[revTPSS] CrRh₂Pb (#139), +2% biaxial strain in the (001) plane: electronic density of states near the Fermi level (within about 0.4 eV) = 0.598 states/eV per atom, maximum local spin moment = 3.029 Bohr magnetons, energy difference ΔE with respect to the unstrained lattice = 7.621 meV/atom, average of the two in-plane principal stresses (tension taken as positive) = 3.595 GPa
[hybrid DFT (HSE06)] LaNi₂O₄ (#88): average volume per atom = 11.6 Å³/atom
[DFT (r2SCAN)] La₃CoAlS₇ (#173), spins ferromagnetic: maximum local spin moment = 2.452 Bohr magnetons
[DFT (r2SCAN)] MgCo₃V₄O₁₂ (#204): volumetric mass density = 5.124 g/cc, mean nearest-neighbour (NN) spacing = 1.962 angstrom, a-axis length = 7.287 angstrom, avg. NN distance at the Mg site (12 neighbors) = 2.557 angstrom
[DFT (r2SCAN)] BeZnPb2As4 (I-42m), on the lattice of BeZnSn2As4: optical reflectivity at a wavelength of 589 nm = 42.08 %, real refractive index (589 nm) = 3.683, extinction coefficient at 589 nm = 1.872, real refractive index (193 nm) = 1.189, extinction coefficient at 193 nm = 2.445
[SevenNet-l3i5 (machine-learned potential)] SrPd2GeP (I4mm): E_form = -0.79 eV per atom
[mBEEF] spinel Ni₂GeO₄: average volume per atom = 10.0 Å³/atom
[rVV10] Pb₂GeI₆ (#166): average volume per atom = 40.5 Å³/atom
[DFT-PBEsol] Ti₃V₂N₄ (#12): Debye characteristic temperature from elastic data = 826.6 K
[PBEsol+DMFT] BaCo₂H₆ (#191): highest long-lived on-site d-electron moment in the paramagnetic (PM) phase = 0.636 Bohr magnetons, max. d-shell μ_inst = 1.476 Bohr magnetons, quasiparticle mass enhancement = 2.167
[HSE06+D3] XeBr2 (I4/mmm): average volume per atom = 54.1 Å³/atom
[DFT-PBEsol] TlNiInF6 (P312): elastic stiffness constant C44 = 12.61 GPa, maximum local spin moment = 1.687 Bohr magnetons, Hill-averaged Poisson ratio = 0.343, longitudinal wave speed cL in a polycrystal = 3.188 km s⁻¹, transverse sound velocity vt of the polycrystalline aggregate = 1.558 km s⁻¹, Debye characteristic temperature from elastic data = 202.6 K
[DFT (r2SCAN)] NbRuCo (#194): average volume per atom = 13.6 Å³/atom
[r2SCAN+D3(BJ)] Si3GeO8 (I-42m): average volume per atom = 10.7 Å³/atom
[DFT-PBEsol] CaZrPI (R3m) (remark: doubtful: the average over energy may be far from the value at the Fermi level itself, and can even change the other way): electronic density of states near the Fermi level (within about 0.2 eV) = 0.570 states/eV per atom
[DFT (r2SCAN)] In₄SnC₂S (#187): average volume per atom = 18.5 Å³/atom